Calculated properties

Q: What does r2SCAN meta-GGA give for a Ga atom (with a share of the trapped electrons; neighbours O at 1.84, 1.88 and 1.91 Å; nearest metal In at 2.62 Å; 2.62 Å from the defect) at an O vacancy holding one H (charge -1; as H on metal; the missing O was bonded to 3 Ga; nearest metals Ga at 1.8 Å, Ga at 1.8 Å, Ga at 2.6 Å, Ga at 3.4 Å and Ga at 3.5 Å) in amorphous In-Ga oxide (In:Ga = 1:5) (remark: not checked against measurements; a learned potential made the glass; metals trap two of the electrons, and in HSE06 such forms are almost never as stable as charge +1; includes a lasting rearrangement of the glass; without the cell's charged background, about 0.2 eV higher per unit of positive charge; with the core hole its sign may differ)?
A: The ΔE_B(Ga 1s, initial state) with respect to the pristine-film Ga average is 0.16 eV and the Ga 1s binding energy shift in the initial-state approximation, relative to the same atom without the defect is 0.06 eV.

Task: estimate the r2SCAN meta-GGA result for a Ga atom (bonded to 4 O; 2.61 Å from the defect) at interstitial H (charge -1; as a hydroxyl; nearest metals In at 2.5 Å, In at 2.6 Å, Ga at 2.6 Å, In at 2.6 Å and In at 2.8 Å) in amorphous 3:2:1 indium-gallium-zinc oxide (remark: not checked against measurements; a learned potential made the glass; it may ionize in a larger cell; metals trap two of the electrons, and in HSE06 such forms are almost never as stable as charge +1; without the cell's charged background, about 0.2 eV higher per unit of positive charge; with the core hole its sign may differ).
Answer: ΔE_B(Ga 1s, initial state) with respect to the pristine-film Ga average 0.15 eV and Ga 1s binding energy shift in the initial-state approximation, relative to the same atom without the defect 0.09 eV